First-principles data

We ran r2SCAN on the (10-10) facet of V2W (space group P63/mmc) (t_film = 12.7 Å) and found that its mean NN distance is 2.504 Å, its z_max − z_min of the slab's atomic positions is 11.58 Å and its shortest interatomic distance is 2.111 Å. When the (010) facet of MgBe2Te3 (space group Cc) (t_film = 18.9 Å) is calculated with HSE06, the mean NN distance is 2.475 Å, the z_max − z_min of the slab's atomic positions is 17.10 Å and the shortest interatomic distance is 2.352 Å. When the (10-10) facet of CaAg2In (space group P63/mmc) (t_film = 12.3 Å) is calculated with r2SCAN, the mean NN distance is 2.889 Å, the z_max − z_min of the slab's atomic positions is 10.87 Å and the shortest interatomic distance is 2.787 Å. When the (11-20) surface of Rb4BeP2 (space group R-3m) (5.7 Å film) is calculated with HSE06, the mean NN distance is 2.672 Å, the z_max − z_min of the slab's atomic positions is 3.791 Å and the shortest interatomic distance is 1.984 Å. We ran HSE06 on the (010) facet of ordered PbS0.75Se0.25 (space group P21/m) (t_film = 4.2 Å) and found that its mean NN distance is 2.717 Å, its z_max − z_min of the slab's atomic positions is 2.131 Å and its shortest interatomic distance is 2.691 Å. We ran r2SCAN on the (001) facet of HfAuIn (space group Cmcm) (t_film = 6.8 Å) and found that its mean NN distance is 2.776 Å, its z_max − z_min of the slab's atomic positions is 6.035 Å and its shortest interatomic distance is 2.731 Å. When the (10-11) facet of Cu7In6 (space group R-3m) (t_film = 8.9 Å) is calculated with r2SCAN, the mean NN distance is 2.589 Å, the z_max − z_min of the slab's atomic positions is 8.441 Å and the shortest interatomic distance is 2.440 Å. When the (11-20) facet of Ca3InO (space group P63/mmc) (t_film = 13.7 Å) is calculated with r2SCAN, the mean NN distance is 2.554 Å, the z_max − z_min of the slab's atomic positions is 13.56 Å and the shortest interatomic distance is 2.322 Å. When the (010) facet of Y6Au5Sn (space group Cmmm) (t_film = 22.8 Å) is calculated with r2SCAN, the mean NN distance is 3.038 Å, the z_max − z_min of the slab's atomic positions is 20.59 Å and the shortest interatomic distance is 2.956 Å. We ran r2SCAN on the (10-10) facet of Pt2Si3 (space group P63/mmc) (t_film = 6.8 Å) and found that its mean NN distance is 2.378 Å, its z_max − z_min of the slab's atomic positions is 5.491 Å and its shortest interatomic distance is 2.274 Å. When a 2D sheet of Mn2CoO6 (space group C2/m) (1-layer slab) is calculated with r2SCAN+D3(BJ) (remark: not the ground state), the mean NN distance is 1.879 Å, the out-of-plane distance between the outermost atoms is 1.903 Å, the cell parameter a is 2.838 Å and the unit-cell edge length b is 14.65 Å. When the (110) surface of V3Se4 (space group C2/m) (9.6 Å film) is calculated with PBEsol (remark: not the ground state), the mean NN distance is 2.395 Å, the z_max − z_min of the slab's atomic positions is 8.861 Å and the shortest interatomic distance is 2.328 Å. We ran r2SCAN on the (110) facet of Y3Ru2Au (space group P4/mmm) (t_film = 4.8 Å) and found that its mean NN distance is 2.633 Å, its z_max − z_min of the slab's atomic positions is 2.972 Å and its shortest interatomic distance is 2.548 Å. When the (101) facet of Au2Zn2In (space group I4/mmm) (t_film = 10.7 Å) is calculated with r2SCAN, the mean NN distance is 2.627 Å, the z_max − z_min of the slab's atomic positions is 9.199 Å and the shortest interatomic distance is 2.551 Å. When the (11-20) surface of Al4P2AsSb (space group P3m1) (8.0 Å film) is calculated with HSE06, the mean NN distance is 2.393 Å, the z_max − z_min of the slab's atomic positions is 7.244 Å and the shortest interatomic distance is 2.293 Å. We ran PBEsol on a slab cut parallel to the (110) plane of RuPtP (roughly 8 Å in thickness, outermost Pt sites occupied by Ni) and found that its mean NN distance is 2.298 Å, its out-of-plane distance between the outermost atoms is 5.715 Å and its distance from a substituent to the closest unsubstituted atom of the slab is 2.229 Å. We ran PBEsol on a (10-11) film of Pt2Sn5 (about 8 Å thick, with Pb for the outermost Sn) and found that its mean NN distance is 2.740 Å, its out-of-plane distance between the outermost atoms is 7.063 Å and its distance from a substituent to the closest unsubstituted atom of the slab is 2.951 Å. We ran PBEsol on the (110) facet of Au5Zn4Ge (space group P4/mmm) (t_film = 6.8 Å) and found that its mean NN distance is 2.694 Å, its z_max − z_min of the slab's atomic positions is 4.843 Å and its shortest interatomic distance is 2.611 Å. We ran r2SCAN on the (100) facet of RhNi4Cu4 (space group I4/mmm) (t_film = 7.6 Å) and found that its mean NN distance is 2.421 Å, its z_max − z_min of the slab's atomic positions is 6.080 Å and its shortest interatomic distance is 2.383 Å. When the (100) surface of InAlAsSb (space group Pmn21) (6.5 Å film) is calculated with HSE06, the mean NN distance is 2.540 Å, the z_max − z_min of the slab's atomic positions is 4.830 Å and the shortest interatomic distance is 2.405 Å. We ran PBEsol on the (0001) facet of AgIn12Bi6 (space group R-3) (t_film = 9.2 Å) (remark: doubtful: the cells may differ in a second way, such as a distortion that only some of them made, so their differences needn't come from the stated change) and found that its mean NN distance is 3.011 Å and its shortest interatomic distance is 2.924 Å. We ran r2SCAN on the (110) facet of Y2PtIn (space group P4/mmm) (t_film = 5.0 Å) and found that its mean NN distance is 2.885 Å, its z_max − z_min of the slab's atomic positions is 2.575 Å and its shortest interatomic distance is 2.768 Å. When the (010) facet of CdGa4Bi4S (space group R3m) (t_film = 4.4 Å) is calculated with r2SCAN, the mean NN distance is 2.592 Å, the z_max − z_min of the slab's atomic positions is 3.018 Å and the shortest interatomic distance is 2.251 Å. When the (010) facet of Hf2Nb2CN2 (space group Imm2) (t_film = 8.9 Å) is calculated with r2SCAN, the mean NN distance is 2.160 Å, the z_max − z_min of the slab's atomic positions is 7.094 Å and the shortest interatomic distance is 2.078 Å.